compound, case, functional, remark, log10[uptake rate on Cu(111) / uptake rate on Si3N4] at 150 °C
bare Cu(111) versus amorphous Si3N4 with 4.3 NH2 and 4.3 NH per nm², "initial uptake of Si(NCO)4 with no inhibitor, precursor at 10 Pa", transition-state theory on rev-vdW-DF2//r2SCAN+rVV10 (no better than guessing on published processes), "this method missed its lab check on sticking probabilities; first steps on ideal surfaces, not a film's selectivity; one patch of a glass that a learned potential made; the slab has a lower form; this approach missed its lab check on selectivity; uptake on Cu(111) may be too high", -9.3